An O atom (of a hydroxyl; neighbours Ga at 1.88 Å (which has 4 O), In at 2.17 Å (5 O); H at 0.977 Å; 0.98 Å from the defect) at interstitial H (charge +1; as a hydroxyl; nearest metals Ga at 2.3 Å, Zn at 2.5 Å, In at 2.6 Å, Ga at 2.8 Å and Zn at 3.4 Å) in InGaZnO4 (amorphous, low density, 5.24 g/cm³) was studied in DFT-r2SCAN (remark: not checked against measurements; a learned potential made the glass; includes a lasting rearrangement of the glass; without the cell's charged background, about 0.2 eV higher per unit of positive charge; with the core hole its sign may differ), where its initial-state O 1s core-level shift (CLS) from the mean O binding energy in the defect-free film equals 1.09 eV and its initial-state ΔBE(O 1s) vs. the same atom without the defect equals 1.25 eV.